Crystal  Case  Functional  P-H internuclear distance for the bond broken in going from reactants to products [Å]  Phosphorus-hydrogen bond order from Mayer analysis for the bond that the reaction breaks  d(Ru–P) for the bond formed by the reaction [Å]  Bond order (Mayer) of the Ru–P bond formed on going from reactants to products  d(Ru–H) for the bond formed by the reaction [Å]  Bond order (Mayer) of the Ru–H bond formed on going from reactants to products
an intermediate of the gas-phase oxidative addition Ru(chd)(CO)2 + PH3 → RuH(PH2)(chd)(CO)2  singlet, with both the old and the new bonds; chd: 1,3-cyclohexadiene  ωB97X-D3(BJ)  1.57  0.62  2.53  0.51  1.76  0.32